formula  case  functional  remark  result
hydroxylated α-Al2O3 substrate, (0001) face, bridging OH site density 15.3 nm⁻²  reaction OH* + aniline → NHPh* + H2O (surface group's replacement), 1.37 nm² slab cell  transition-state theory on r2SCAN+rVV10  not checked against measurements; a higher saddle may lie on the way; a lower path may exist; the product isn't quite the equation's; the products lie above the transition state  log10 of the rate constant of crossing the barrier in s⁻¹ (from the adsorbed state, 100 °C) -24.2; log10 of the rate constant of crossing the barrier in s⁻¹ (from the adsorbed state, 200 °C) -16.3; log10 of the rate constant of crossing the barrier in s⁻¹ (from the adsorbed state, 300 °C) -11.1; log10 of the rate constant of crossing the barrier in s⁻¹ (from the adsorbed state, 400 °C) -7.5
one-OH-one-H-per-dimer Si(100)-(2×1) with all OH on the same side of the row  etch step (*Si)2(*SiH)Si(OH) + H2O(g) + H2O(g) → (*Si)2Si(OH)2 + *SiH2 + H2O(g) (H2O breaking the Si-Si dimer bond, with a second H2O as the proton's relay), lateral cell area of 1.18 nm²  transition-state theory on r2SCAN+rVV10  this method missed its lab check on barriers; a higher saddle may lie on the way  log10 of the rate constant of crossing the barrier in s⁻¹ (from the adsorbed state, 25 °C) -14.5; log10 of the rate constant of crossing the barrier in s⁻¹ (from the adsorbed state, 250 °C) -3.2; log10 of the rate constant of crossing the barrier in s⁻¹ (from the adsorbed state, 600 °C) 2.7
clean InP(110) surface  reaction Be (adatom) + In (top layer) → Be (top layer) + In (adatom) (an adatom's exchange into the top layer), 1.47 nm² slab cell  transition-state theory on HSE06-D3(BJ)//r2SCAN+rVV10  not checked against measurements  log10 of the rate constant of crossing the barrier in s⁻¹ (400 °C) 9.7; log10 of the rate constant of crossing the barrier in s⁻¹ (550 °C) 10.2; log10 of the rate constant of crossing the barrier in s⁻¹ (700 °C) 10.6
hydroxylated monoclinic HfO2(-111) with 2.3×10¹⁴ cm⁻² terminal and 2.3×10¹⁴ cm⁻² bridging OH groups  reaction Ru(chd)(CO)3 → Ru(chd)(CO)2* + CO (neutral ligand's displacement; chd = 1,3-cyclohexadiene), 1.31 nm² slab cell  transition-state theory on ωB97M-V//r2SCAN+rVV10  not checked against measurements  log10 of the rate constant of crossing the barrier in s⁻¹ (from the adsorbed state, 100 °C) -4.3; log10 of the rate constant of crossing the barrier in s⁻¹ (from the adsorbed state, 200 °C) -0.5; log10 of the rate constant of crossing the barrier in s⁻¹ (from the adsorbed state, 300 °C) 2.0; log10 of the rate constant of crossing the barrier in s⁻¹ (from the adsorbed state, 400 °C) 3.8
otherwise clean 2×1-reconstructed Ge(001) under an in-plane strain of −1.5%  reaction H* + H* → H2(g) (recombinative desorption) at neighbouring atoms of two dimers in one row (Ge-H and Ge-H), 2.48 nm² slab cell  transition-state theory on rev-vdW-DF2//r2SCAN+rVV10  r2SCAN+rVV10 missed its lab check on barriers  log10 of the rate constant of crossing the barrier in s⁻¹ (300 °C) 3.4; log10 of the rate constant of crossing the barrier in s⁻¹ (400 °C) 4.9; log10 of the rate constant of crossing the barrier in s⁻¹ (500 °C) 6.0
low-cristobalite SiO2(101) with 4.9 single silanol groups per square nanometre  reaction O-H* + SiMe3(NHSiMe3) → O-SiMe3* + SiMe3(NH2) (first ligand exchange), 1.63 nm² slab cell  transition-state theory on ωB97M-V//r2SCAN+rVV10  r2SCAN+rVV10 missed its lab check on barriers  log10 of the rate constant of crossing the barrier in s⁻¹ (from the adsorbed state, 100 °C) 1.2; log10 of the rate constant of crossing the barrier in s⁻¹ (from the adsorbed state, 200 °C) 3.5; log10 of the rate constant of crossing the barrier in s⁻¹ (from the adsorbed state, 300 °C) 5.0; log10 of the rate constant of crossing the barrier in s⁻¹ (from the adsorbed state, 400 °C) 6.1
bare W(110)  reaction BH3 → BH2* + H* (dissociative adsorption), 1.13 nm² cell  transition-state theory on RPBE//r2SCAN+rVV10  r2SCAN+rVV10 missed its lab check on barriers  log10 of the rate constant of crossing the barrier in s⁻¹ (from the adsorbed state, 100 °C) 10.1; log10 of the rate constant of crossing the barrier in s⁻¹ (from the adsorbed state, 200 °C) 10.9; log10 of the rate constant of crossing the barrier in s⁻¹ (from the adsorbed state, 300 °C) 11.4; log10 of the rate constant of crossing the barrier in s⁻¹ (from the adsorbed state, 400 °C) 11.8
β-Si3N4(0001) with 6.0 NH2 and 6.0 NH per nm²  etch step (*N)2GeF2 + HF(g) + H2O(g) → (*N)GeF3···*NH + H2O(g) (HF adding across the Ge-N back bond, with H2O as the proton's relay; once the site has reacted with 1 HF; Ge in place of the reacting Si atom; the site also has a dative bond to *NH2), 1.50 nm² cell  transition-state theory on r2SCAN+rVV10  this method missed its lab check on barriers; a lower adsorbed state, with the proton already passed, may exist  log10 of the rate constant of crossing the barrier in s⁻¹ (from the adsorbed state, 25 °C) 2.5; log10 of the rate constant of crossing the barrier in s⁻¹ (from the adsorbed state, 250 °C) 6.1; log10 of the rate constant of crossing the barrier in s⁻¹ (from the adsorbed state, 600 °C) 8.1
Si0.5Ge0.5(100) with coadsorbed OH (on every dimer Si) and H (on every dimer Ge) in an alternating-side pattern along the row  etch step (*Ge)(*GeH)(*Si)Si(OH) + H2O(g) + H2O(g) → (*Ge)(*Si)Si(OH)2 + *GeH2 + H2O(g) (H2O breaking the Si-Ge dimer bond, with a second H2O as the proton's relay), target Si bound before the step to O at 1.66 Å, another Si at 2.36 Å and two Ge neighbours at 2.40 and 2.46 Å, 2.46 Å bond severed, in-plane cell area 1.22 nm²  transition-state theory on HSE06-D3(BJ)//r2SCAN+rVV10  r2SCAN+rVV10 missed its lab check on barriers; a higher saddle may lie on the way; one random arrangement of the alloy  log10 of the rate constant of crossing the barrier in s⁻¹ (from the adsorbed state, 25 °C) -6.6; log10 of the rate constant of crossing the barrier in s⁻¹ (from the adsorbed state, 250 °C) 0.7; log10 of the rate constant of crossing the barrier in s⁻¹ (from the adsorbed state, 600 °C) 4.5
H-covered AlN(000-1)  reaction H* + H* → H2(g) (recombinative desorption) at two neighbouring top atoms (N-H and N-H), H on three top atoms in four, 1.00 nm² cell  transition-state theory on RPBE//r2SCAN+rVV10  r2SCAN+rVV10 missed its lab check on barriers; a spin crossing wasn't calculated; its electronic state is in doubt; the path was followed in a higher electronic state  log10 of the rate constant of crossing the barrier in s⁻¹ (1100 °C) -3.4; log10 of the rate constant of crossing the barrier in s⁻¹ (1350 °C) -0.5; log10 of the rate constant of crossing the barrier in s⁻¹ (1600 °C) 1.5
(010)-oriented β-Ga2O3 with a hydroxylated surface, 5.8 terminal and 5.8 bridge-bonded OH per nm²  reaction O-H* + MgCp2 → O-Mg(C5H5)* + CpH (first ligand exchange), 1.37 nm² slab cell  transition-state theory on r2SCAN+rVV10  this method missed its lab check on barriers; a higher saddle may lie on the way; the products lie above the transition state  log10 of the rate constant of crossing the barrier in s⁻¹ (from the adsorbed state, 100 °C) 10.7; log10 of the rate constant of crossing the barrier in s⁻¹ (from the adsorbed state, 200 °C) 11.1; log10 of the rate constant of crossing the barrier in s⁻¹ (from the adsorbed state, 300 °C) 11.3; log10 of the rate constant of crossing the barrier in s⁻¹ (from the adsorbed state, 400 °C) 11.5
adsorbate-free Si(001)-2×1 with one C atom on the nearest crystallographically similar top site not bonded to the site  reaction SiH4(g) → SiH3* + H* (dissociative adsorption) at the two atoms of one dimer (bare Si and bare Si), 2.36 nm² slab cell  transition-state theory on r2SCAN+rVV10  this method missed its lab check on barriers  log10 of the rate constant of crossing the barrier in s⁻¹ (from the adsorbed state, 800 °C) 11.1; log10 of the rate constant of crossing the barrier in s⁻¹ (from the adsorbed state, 1000 °C) 11.2
Cu(111) surface, no adsorbates or surface termination groups  reaction BCl3 → BCl2* + Cl* (dissociative adsorption), 0.88 nm² slab cell  transition-state theory on rev-vdW-DF2//r2SCAN+rVV10  r2SCAN+rVV10 missed its lab check on barriers  log10 of the rate constant of crossing the barrier in s⁻¹ (from the adsorbed state, 300 °C) 11.5; log10 of the rate constant of crossing the barrier in s⁻¹ (from the adsorbed state, 400 °C) 11.7
2×2 Ga adatom structure of clean GaN(000-1)  reaction AlCl3(g) → AlCl2* + Cl* (dissociative adsorption; AlCl2 goes to the N rest atom and Cl to the Ga adatom) at an adatom and the nearest rest atom (bare Ga and bare N), 1.05 nm² slab cell  transition-state theory on r2SCAN+rVV10  this method missed its lab check on barriers  log10 of the rate constant of crossing the barrier in s⁻¹ (from the adsorbed state, 700 °C) 10.0; log10 of the rate constant of crossing the barrier in s⁻¹ (from the adsorbed state, 900 °C) 10.6; log10 of the rate constant of crossing the barrier in s⁻¹ (from the adsorbed state, 1100 °C) 11.0
amorphous InGaZnO4 with 6.9 OH per nm²  reaction O-H* + Hf(NMe2)4 → O-Hf(NMe2)3* + HNMe2 (first ligand exchange), 1.16 nm² cell  transition-state theory on HSE06-D3(BJ)//r2SCAN+rVV10  r2SCAN+rVV10 missed its lab check on barriers; a barrierless path may exist; a higher saddle may lie on the way; a lower path may exist; a more strongly bound state lies off this path; one patch of a glass that a learned potential made  log10 of the rate constant of crossing the barrier in s⁻¹ (from the adsorbed state, 100 °C) 7.4; log10 of the rate constant of crossing the barrier in s⁻¹ (from the adsorbed state, 200 °C) 8.5; log10 of the rate constant of crossing the barrier in s⁻¹ (from the adsorbed state, 300 °C) 9.2; log10 of the rate constant of crossing the barrier in s⁻¹ (from the adsorbed state, 400 °C) 9.7
zinc-blende ZnS(110), with one H2S for each top Zn, a third of them split into SH and H  reaction S-H* + MoO2Cl2 → S-MoO2Cl* + HCl (first ligand exchange), 1.22 nm² slab cell  transition-state theory on ωB97M-V//r2SCAN+rVV10  r2SCAN+rVV10 missed its lab check on barriers; the reference surface relaxed to a lower form  log10 of the rate constant of crossing the barrier in s⁻¹ (from the adsorbed state, 300 °C) 5.4; log10 of the rate constant of crossing the barrier in s⁻¹ (from the adsorbed state, 400 °C) 6.5
Mo(110) surface, no adsorbates or surface termination groups  reaction N2H4 → NHNH2* + H* (dissociative adsorption), 1.12 nm² slab cell  transition-state theory on r2SCAN+rVV10  this method missed its lab check on barriers  log10 of the rate constant of crossing the barrier in s⁻¹ (from the adsorbed state, 100 °C) 7.0; log10 of the rate constant of crossing the barrier in s⁻¹ (from the adsorbed state, 200 °C) 8.2; log10 of the rate constant of crossing the barrier in s⁻¹ (from the adsorbed state, 300 °C) 9.0; log10 of the rate constant of crossing the barrier in s⁻¹ (from the adsorbed state, 400 °C) 9.6
clean 2×1 Si(001) with all top-layer sites occupied by antimony  reaction Si (adatom) + Sb (top layer) → Si (top layer) + Sb (adatom) (an adatom's exchange into the top layer), 2.36 nm² slab cell  transition-state theory on r2SCAN+rVV10  not checked against measurements  log10 of the rate constant of crossing the barrier in s⁻¹ (400 °C) 7.4; log10 of the rate constant of crossing the barrier in s⁻¹ (600 °C) 8.6; log10 of the rate constant of crossing the barrier in s⁻¹ (800 °C) 9.3; log10 of the rate constant of crossing the barrier in s⁻¹ (1000 °C) 9.8